DFT results

With PBEsol on HSE06 geometries, we obtain for the (Vac_Ga + Si_Ga) complex in zinc-blende GaAs [F-43m, cubic] (charge -1, spin 1/2, about C1 symmetry, nucleus: As with 4 Ga at 2.45 to 2.47 Å, 4.09 Å from the atom with the most spin) (remark: the isotropic part lacks core polarization; in a test radical the isotropic part was over 25% off the all-electron value) a Fermi contact hyperfine constant of ⁷⁵As of 14.6 MHz and a ⁷⁵As dipolar hyperfine coupling A_dip (A∥ = A_iso + 2A_dip) of 12.2 MHz.